Formula & System & Theory & Remark & Result \\
\hline
bare Ru(0001) & bis(ethylcyclopentadienyl)ruthenium adsorbed on a full inhibitor layer of 1,2,4-triazole (bound by triazole → C2H3N3*; 3.8 per nm²), 1.57 nm² cell & r2SCAN+rVV10 & - & shortest distance from the molecule's C to an inhibitor's H 2.32 Å; height of the precursor's Ru above the undisturbed layer's top heavy atom 3.4 Å; net Bader charge of the adsorbed molecule -0.01 e \\
non-crystalline SiO$_2$ with 4.1 surface OH groups per square nanometer & tris(acetylacetonato)iridium adsorbed on a full inhibitor layer of (dimethylamino)trimethylsilane (bound by SiMe3(NMe2) + H* → SiC3H9* + C2H7N; 2.8 per nm²), less one molecule per cell,, 1.45 nm² cell & r2SCAN+rVV10 & one patch of a glass that a learned potential made; the slab has a lower form & shortest distance from the molecule's C to an inhibitor's H 2.62 Å; height of the precursor's Ir above the undisturbed layer's top heavy atom 2.2 Å; net Bader charge of the adsorbed molecule 0.01 e \\
clean Mo(110) & tricarbonyl(trimethylenemethane)ruthenium adsorbed on a full inhibitor layer of butylphosphonic acid (bound by BuPO3H2 → PC4H10O3* + ½ H2; 5.9 per nm²), less one molecule per cell,, 1.54 nm² cell & r2SCAN+rVV10 & the reference layer relaxed to a lower form & shortest distance from the molecule's C to an inhibitor's H 2.71 Å; height of the precursor's Ru above the undisturbed layer's top heavy atom 3.0 Å; net Bader charge of the adsorbed molecule -0.01 e \\
a-Si$_3$N$_4$ slab terminated by NH$_2$ (4.3 nm⁻²) and NH (4.3 nm⁻²) & bis(ethylcyclopentadienyl)ruthenium adsorbed on a full inhibitor layer of 1,2,4-triazole (bound by triazole + NH2* → C2H2N3* + NH3; 3.4 per nm²), less one molecule per cell,, 1.16 nm² cell & r2SCAN+rVV10 & one patch of a glass that a learned potential made; the slab has a lower form & shortest distance from the molecule's C to an inhibitor's H 2.46 Å; height of the precursor's Ru above the undisturbed layer's top heavy atom 0.8 Å; net Bader charge of the adsorbed molecule 0.01 e \\
Cu2O(100) with 5.6 bridging OH per nm² (a model of copper's native oxide) & tricarbonyl(trimethylenemethane)ruthenium adsorbed on a full inhibitor layer of (dimethylamino)trimethylsilane (bound by SiMe3(NMe2) + H* → SiC3H9* + C2H7N; 2.8 per nm²), 1.43 nm² cell & r2SCAN+rVV10 & - & shortest distance from the molecule's C to an inhibitor's H 2.80 Å; height of the precursor's Ru above the undisturbed layer's top heavy atom 3.8 Å; net Bader charge of the adsorbed molecule -0.02 e \\
TiN (100), bare & bis(ethylcyclopentadienyl)ruthenium adsorbed on a full inhibitor layer of acetylacetone (enol) (bound by Hacac → C5H7O2* + ½ H2; 3.4 per nm²), 1.78 nm² cell & r2SCAN+rVV10 & its electronic state is in doubt & shortest distance from the molecule's C to an inhibitor's H 2.70 Å; height of the precursor's Ru above the undisturbed layer's top heavy atom 4.3 Å; net Bader charge of the adsorbed molecule 0.00 e \\
clean W(110) & Mo(CO)6 adsorbed on a full inhibitor layer of hexanethiol (bound by HexSH → C6H13S* + ½ H2; 6.1 per nm²), less one molecule per cell,, 1.48 nm² cell & r2SCAN+rVV10 & the reference layer relaxed to a lower form & shortest distance from the molecule's C to an inhibitor's H 2.86 Å; height of the precursor's Mo above the undisturbed layer's top heavy atom 2.4 Å; net Bader charge of the adsorbed molecule -0.08 e \\
clean Cu(111) & bis(ethylcyclopentadienyl)ruthenium adsorbed on a full inhibitor layer of acetic acid (bound by AcOH → C2H3O2* + ½ H2; 6.7 per nm²), less one molecule per cell,, 1.48 nm² cell & r2SCAN+rVV10 & - & shortest distance from the molecule's C to an inhibitor's H 2.47 Å; height of the precursor's Ru above the undisturbed layer's top heavy atom 2.6 Å; net Bader charge of the adsorbed molecule 0.02 e \\
clean Pt(111) & tricarbonyl(trimethylenemethane)ruthenium adsorbed on a full inhibitor layer of (dimethylamino)trimethylsilane (bound by SiMe3(NMe2) → SiC5H14N* + ½ H2; 1.8 per nm²), 1.67 nm² cell & r2SCAN+rVV10 & it binds more strongly between the inhibitors & shortest distance from the molecule's C to an inhibitor's H 2.65 Å; height of the precursor's Ru above the undisturbed layer's top heavy atom 1.6 Å; net Bader charge of the adsorbed molecule -0.01 e \\